Computed values

Compound & System & Method & Remark & E$_{seg}$(La) relative to mid-slab sites (negative if the segregated site is preferred) [eV per La] \\
\hline
substrate-free HfO$_{2}$ film 6 cation layers thick, cut parallel to the ($\bar{1}$11) plane of the monoclinic P21/c crystal & 2 × 1 lateral supercell, no passivation, La_Hf ×2 and V_O ×1 per 87 Å² cell, dopants in the outermost cation plane & LDA on r2SCAN+rVV10 geometries & the same calculation in r2SCAN+rVV10 missed its lab check & -1.867 \\